Simulation summary

At the LAK on r2SCAN geometries level, an O atom (bonded to 1 In and 2 Ga; 3.86 Å from the defect) at an O vacancy (charge +2; the missing O was bonded to 1 In, 1 Ga and 1 Zn; nearest metals Zn at 2.3 Å, Zn at 2.8 Å, Ga at 3.0 Å, Ga at 3.0 Å and In at 3.2 Å) in amorphous InGaZnO4 (cooled at 3 K/ps) (remark: such values missed their lab check; a learned potential made the glass) shows a ¹⁷O quadrupole coupling constant (C_Q) of 3.77 MHz.